formula	case	theory	remark	segregation energy relative to dopants at the film center (negative when segregation is favored) [eV per N]
substrate-free Hf0.5Zr0.5O2 film 6 cation layers thick, cut parallel to the (001) plane of the monoclinic P21/c crystal	Hf and Zr in alternate planes, 2×1 cell, bare, doped with 2 N for O and 1 O vacancy per 53 Å² cell, dopants in the second cation layer at the face with the lower vacuum level before doping	r²SCAN+rVV10	this method missed its lab check; the doped film is only metastable with the dopants in the middle	-0.036
a free-standing (10-10) film of 6 cation layers cut from wurtzite (P63mc) ZnO	2×1 cell, bare, doped with 2 N for O and 1 O vacancy per 34 Å² cell, dopants in the second cation layer	r²SCAN on r²SCAN+rVV10 geometries	the same calculation in r2SCAN+rVV10 missed its lab check; unsure, as the film's gap is nearly or fully closed in r2SCAN+rVV10 with the dopants in the middle	-0.229
I41/amd TiO2 (anatase) as a freestanding (101) slab 6 cation layers thick	2×1, bare film, 2 substitutional N on O sites and 1 O vacancy in each 39 Å² cell, dopants in the surface-most cation layer	r²SCAN+rVV10	this method missed its lab check	-0.139
a free-standing (101) film of 6 cation layers cut from tetragonal (P42/nmc) ZrO2	indexed on a 3.6 × 3.6 × 5.2 Å cell, bare, doped with 1 N for O and 1 F for O per 45 Å² cell, dopants in the second cation layer	LDA on r²SCAN+rVV10 geometries	the same calculation in r2SCAN+rVV10 missed its lab check	0.002
substrate-free HfO2 film 6 cation layers thick, cut parallel to the (-111) plane of the monoclinic P21/c crystal	bare, doped with 2 N for O and 1 O vacancy per 44 Å² cell, dopants in the second cation layer	r²SCAN+rVV10	this method missed its lab check; includes a move of the O vacancy to the surface	-0.488